Calculated properties

Ga6Al2TeSe7 [P3m1], +1% biaxial strain in the (10-10) plane / DFT (LDA) / hole mass (harmonic mean over directions) 0.260 m_e
Ti3MoCN [Imm2], +1.5% uniaxial strain along [010] / DFT-PBE / density of states within about 0.2 eV of the Fermi level 0.480 states/eV per atom / energy relative to the unstrained cell 2.682 meV/atom / uniaxial stress, positive in tension 4.569 GPa
C1 Ge2 [P3m1] / DFT (LDA) / density of states within about 0.4 eV of the Fermi level 0.150 states/eV per atom
Ta2AsP [Imm2], +4.5% uniaxial strain along [010] / rev-vdW-DF2 (remark: doubtful: the average over energy may be far from the value at the Fermi level itself, and can even change the other way) / density of states within about 0.2 eV of the Fermi level 0.141 states/eV per atom
Ga1 In1 S2 [Pmn2₁] / hybrid DFT (HSE06) / calculated band gap 2.20 eV
Al3 Ga1 Ti4 [Pmmm], +1.5% (010) biaxial strain, out-of-plane dimension fixed / DFT (LDA) / calculated band gap 0.00 eV
VMn2Si [Fm-3m] / DFT (LDA) (remark: doubtful: it includes the strain energy of another functional's geometry) / formation energy -0.58 eV/atom
As2 Nb5 P4 Ta1 [Imm2], +1% (001) biaxial strain / DFT-PBEsol / longest distance from Nb to its first shell of neighbours 2.604 Å / strain normal to the (001) plane -0.941 %
HfTiO4 [Pc], -1.5% biaxial strain in the (010) plane / PET-OMat-S (machine-learned potential) / volume 10.8 Å³/atom
NiCu3Al4 [P4/mmm] / PET-OMat-S (machine-learned potential) / lowest optical phonon at the zone centre (negative if imaginary) 92.18 cm⁻¹
wurtzite aluminium nitride, -1.6% axial strain in the [112̄0] direction / r²SCAN+D3(BJ) / calculated band gap 4.98 eV [experiment: unstrained AlN (P63mc): band gap 6.28 eV]
As2 Ga1 In2 P1 [P3m1] / DFT-PBE / formation energy -0.23 eV/atom
Pt4GeSi [P-6m2] / DFT-PBE / volume 15.6 Å³/atom
K1 La1 O6 Ti2 [I4̄2m], +1.6% (001) biaxial strain / DFT-PBE / lattice constant a 5.620 Å / lattice constant c 7.846 Å / density 4.954 g/cm³ / mean distance to the nearest neighbour 2.110 Å / shortest distance from O to its first shell of neighbours 1.962 Å / longest distance from O to its first shell of neighbours 2.007 Å
Cr3Si-type Mo₃Sn / LAK / density of states within about 0.2 eV of the Fermi level 0.560 states/eV per atom
In1 N8 Sc6 Y1 [C2/m] / DFT-PBEsol / lattice constant a 10.18 Å / lattice constant b 4.562 Å / lattice constant c 9.067 Å / density 5.155 g/cm³ / mean distance to the nearest neighbour 2.231 Å / β of the conventional cell 116.5 °